Simulation summary

[r²SCAN] GaAlNAs (Pmn21), (100) surface plane, 8.7 Å thick layer: surface energy σ = 0.6 J m⁻²
[GGA-PBEsol] Sr5Au2Ga (Fmmm), neutral vacancy on the Sr sublattice (9-fold site), 32-atom supercell (remark: doubtful: it relaxed to a cell whose proportions differ from the given one's by over 8%): electronic DOS in a window of about ±0.4 eV centered on the Fermi energy = 0.741 states/eV per atom
[GGA-PBEsol] Cs2PuCl6 (dicesium plutonium hexachloride) (P-3m1), substitutional S on the Cl site, site fraction 1/18: length of lattice vector a = 7.373 Å, lattice constant c = 6.014 Å, avg. dopant–NN distance = 2.389 Å, atomic volume change ΔΩ/Ω0 = -0.413 %
[PBEsol+DMFT] CsVS3 (P-1): theoretical VBM–CBM gap = 0.0 eV
[HSE] Ga3Al4P7 (Imm2), substitutional In on the Al site (site 1 of 2), site fraction 1/8 (remark: doubtful: it includes the strain energy of another functional's geometry): energy of substitution = 0.9 eV
[r²SCAN] Zr2AuC (Cmcm), (001) surface plane, 4.7 Å thick layer: theoretical VBM–CBM gap = 0.0 eV
[AM05] In7GaP3As5 (P1), neutral vacancy on the As sublattice (site 3 of 5), 32-atom supercell: theoretical maximum bandgap in the neighbourhood of the Fermi energy = 0.283 eV, theoretical energy separation between the highest filled and lowest empty states = 0.000 eV
[r²SCAN+rVV10] Sc3ZnAl2 (P4/mmm): heat of formation = -0.5 eV per atom